Computed values

PBE0@PBE gives orthorhombic Cs<sub>2</sub>Se<sub>3</sub>(1 0 0) (space group Cmc2<sub>1</sub>) (4.1 Å thin film) an ionization potential (IP) of 5.48 eV. r2SCAN predicts that trigonal In<sub>3</sub>Al<sub>2</sub>GaN<sub>6</sub> (space group P31m) has a volume of 13.1 Å³ per atom. SevenNet-l3i5 (machine-learned potential) predicts that a neutral Bi vacancy (V<sub>Bi</sub>) (next to 1 Se and 5 Te) in a sheet of Bi<sub>2</sub>Sb<sub>2</sub>SeTe<sub>5</sub> (20-atom cell, μ<sub>i</sub> = μ<sub>i</sub>(pure element)) has an E<sub>f</sub> of 1.48 eV. HSE06@PBE predicts that rhombohedral yttrium monoaluminate(11-20) (space group R-3c) (5.3 Å thin film) has a theoretical minimum direct band gap of 5.536 eV. PBE+D3(BJ) gives a neutral Se vacancy in 1T-PtSe2 (space group P-3m1) (27-atom cell) an electronic density of states near the Fermi level (within about 0.4 eV) of 0.341 states/eV per atom. PBE gives substitutional Se on the As site (Se<sub>As</sub>) (site 3 of 3) in triclinic Al<sub>6</sub>PAs<sub>3</sub>Sb<sub>2</sub> (space group P1) (1 out of 9) a cell parameter a of 4.139 Å, a unit-cell parameter b of 8.328 Å, a lattice parameter c of 9.218 Å, an avg. dopant–NN distance (4 neighbors) of 2.606 Å and a volumetric strain based on volume per atom of 0.175 %. PBEsol predicts that a neutral In vacancy (V<sub>In</sub>) in tetragonal Ag<sub>2</sub>InSn (space group P4/mmm) (32-atom cell, μ<sub>i</sub> = μ<sub>i</sub>(pure element)) (remark: doubtful) has an E<sub>f</sub> of 0.46 eV. PBE gives a neutral Li-on-Mn antisite in Li2MnCl4 (space group Fmmm) (28-atom cell) a net spin magnetisation per cell of 4 Bohr magnetons and a largest on-site spin moment of 4.376 Bohr magnetons. PET-OMAD-S (machine-learned potential) predicts that orthorhombic PtPdSi<sub>2</sub> (space group Pmc2<sub>1</sub>) has a frequency of the lowest Γ-point optical mode (negative values denote imaginary frequencies) of 49.40 1/cm. PET-OMat-S (machine-learned potential) gives rhombohedral ordered Sc<sub>0.5</sub>In<sub>0.5</sub>N (space group R-3m) an isotropic shear modulus μ (Hill approximation) of 94.41 GPa, a Young's modulus (Voigt–Reuss–Hill average) of 240.3 GPa, an elastic constant C<sub>11</sub> of 342.0 GPa, an elastic constant C<sub>12</sub> of 107.1 GPa, an elastic constant C<sub>13</sub> of 92.45 GPa and an elastic constant C<sub>33</sub> of 320.2 GPa. PBEsol gives Sr2HfRuO6 (space group I4/m) a cell parameter a of 5.615 Å and a lattice parameter c of 8.050 Å. PBEsol predicts that substitutional Sb on the Ge site (Sb<sub>Ge</sub>) (site 1 of 2) in tetragonal ordered Ge<sub>2.5</sub>Si<sub>0.5</sub>N<sub>4</sub> (space group I-4) (1 out of 10) has a substitution energy E<sub>sub</sub> of 3.25 eV. PBE+D3(BJ) predicts that substitutional Hg on the Ga site (Hg<sub>Ga</sub>) (site 2 of 4) in triclinic ordered GaSe<sub>0.25</sub>S<sub>0.75</sub> (space group P1) (1 out of 16) has a theoretical largest gap near E<sub>F</sub> of 0.923 eV and a theoretical energy of the lowest unoccupied state relative to the highest occupied state of 0.000 eV. PBEsol predicts that Au substituting for Pd in Sr2PdO3 (space group Immm) (1 in 5) (remark: doubtful: the moment doesn't fit the electron count, so bands are partly filled on this k-mesh) has a theoretical largest gap near E<sub>F</sub> of 0.275 eV and a theoretical energy of the lowest unoccupied state relative to the highest occupied state of 0.000 eV. PET-MAD-S 1.6 (machine-learned potential) predicts that TlNaF2 (space group R-3m) has a volume of 16.4 Å³ per atom. r2SCAN+rVV10 predicts that an atomically thin sheet of rhombohedral SnBiSbTe<sub>4</sub> (space group R3m) (thickness 1 layer) (remark: doubtful: it includes the strain energy of another functional's geometry) has a formation energy of -0.18 eV per atom. HSE06@PBE gives a sheet of WSeTe (space group Pm) (2 layers) an ionization potential (IP) of 4.92 eV. HSE06 predicts that rhombohedral bismuth antimonide(11-20) (space group R3m) (11.0 Å thin film) (remark: doubtful: the step to a band edge, which was taken from another method's bands, may not hold here) has an ionization potential (IP) of 4.39 eV. PBE predicts that substitutional Al on the Pb site (Al<sub>Pb</sub>) in rhombohedral PbCdTe<sub>2</sub> (space group R-3m) (dopant: Al, 25%) has an electronic density of states near the Fermi level (within about 0.4 eV) of 0.187 states/eV per atom. LDA predicts that an atomically thin sheet of WMoTe<sub>3</sub>Se (remark: doubtful: it includes the strain energy of another functional's geometry) has a mixing enthalpy ΔH<sub>mix</sub> with respect to WMoSe<sub>4</sub> and WMoTe<sub>4</sub> in the same 2D structure of 13.30 meV atom⁻¹. PBEsol predicts that substitutional Ag on the Zn site (Ag<sub>Zn</sub>) in rhombohedral HgZnSeTe (space group R3m) (1 out of 7) (remark: doubtful) has a net spin magnetisation per cell of 0.239 Bohr magnetons and a largest on-site spin moment of 0.021 Bohr magnetons. r2SCAN predicts that the (11-20) surface of InScZnO4 (space group R3m) (5.1 Å film) has a CBM depth below vacuum of 3.38 eV. PBE predicts that the neutral Ge self-interstitial (Ge<sub>i</sub>) in β-trigermanium tetranitride (space group P6<sub>3</sub>/m) (supercell of 28 atoms, under germanium-rich conditions) (remark: doubtful: it includes the strain energy of another functional's geometry) has an E<sub>f</sub> of 4.77 eV. PBEsol gives In2GaAlSb2As2 (space group Cm) a formation energy of -0.15 eV per atom.